Compound & Space group & System & Functional & Formation energy [eV] \\
\hline
spinel Cu2GeO4 & I41/amd & neutral Cu vacancy, Cu-rich & r²SCAN & 3.2 \\
PdAsS & P2$_1$3 & neutral missing arsenic atom (V$_{\mathrm{As}}$), under arsenic-rich conditions & r²SCAN & 1.6 \\
Zr9Mo4O3 & P63/mmc & neutral Zr vacancy, site 6h at 0.45 0.91 0.25, Zr-rich & r²SCAN & 2.9 \\
tetradymite-type Bi$_2$TeSe$_2$ & - & neutral missing tellurium atom (V$_{\mathrm{Te}}$), under tellurium-rich conditions & r2SCAN+rVV10 & 2.1 \\